Computed values

Formula & Symmetry & Theory & States at the Fermi level per eV per atom of its element (La 5d) & States at the Fermi level per eV per atom of its element (La 4f) & States at the Fermi level per eV per atom of its element (Rh 4d) & States at the Fermi level per eV per atom of its element (As 4s) & States at the Fermi level per eV per atom of its element (As 4p) \\
\hline
As4La3Rh4 & Immm, No. 71 & r2SCAN & 0.39 & 0.056 & 0.39 & 0.011 & 0.19 \\